DFT results

Si-I, Fe at an interstitial site neighboring substitutional B (Fe_{i}–B_{Si}), charge 0, spin 3/2, about C3v symmetry, nucleus: Si with 4 Si at 2.35 to 2.36 Å, 4.62 Å from the atom with the most spin, mean of 3 alike; DFT-HSE06; net spin within the atom's Voronoi cell: 0.007 electrons; integrated s spin density inside the atomic PAW sphere: 0.001 electrons; p-orbital spin population in the atom's PAW sphere: 0.004 electrons